| formula | space group | method | remark | energy of formation [eV/atom] | measured |
|---|---|---|---|---|---|
| Ba₂LuO₃F | P4/nmm, tetragonal | SOGGA | - | -3.2 | - |
| Fe₃CoNi₂Ge₂ | Fmmm, orthorhombic | DFT (PBEsol) | - | -0.2 | - |
| SnGePb₆ | P3m1, trigonal | MS1 | doubtful: it includes the strain energy of another functional's geometry | 0.2 | - |
| α-MgH2 | P42/mnm | SCAN | doubtful: it includes the strain energy of another functional's geometry | -0.3 | formation enthalpy = -75 kJ/mol (298 K) |
| HfTiS₄ | C2/c, monoclinic | rVV10 | - | -1.6 | - |
| Ca2Si3O8 | C2/m | SevenNet-0 (machine-learned potential) | - | -2.8 | - |
| Sr₂TiRuO₆ | Fm3̄m, cubic | WC | doubtful: it includes the strain energy of another functional's geometry | -2.6 | - |
| Ca₂MgSi₃ | R3̄m, rhombohedral | BLYP | - | -0.2 | - |
| Sr3VPO8 | R3m | r2SCAN+D3(BJ)-ATM | - | -3.2 | - |
| Cu₅In | P6̄2m, hexagonal | SevenNet-0 (machine-learned potential) | - | 0.0 | - |
| AlAsO4 | F-43m | RPA@r2SCAN | - | -2.2 | AlAsO4 (P3121): formation enthalpy = -1431.1 kJ/mol (298.15 K) |
| Ta₃NbW₂Cu₂ | Pmm2, orthorhombic | hybrid DFT (HSE06) | doubtful: it includes the strain energy of another functional's geometry | 0.1 | - |
| InSiCN | P3m1, trigonal | TM | - | -0.1 | - |
| PdSi | P4/nmm, tetragonal | RPA@r2SCAN | - | -0.4 | PdSi (Pnma): formation enthalpy = -57.7 kJ/mol (298 K) |
| InSc₂Hf | P4/mmm, tetragonal | r2SCAN+SOC | - | -0.3 | - |
| SnHg4Se4Te | R3m | r2SCAN+rVV10 | - | -0.2 | - |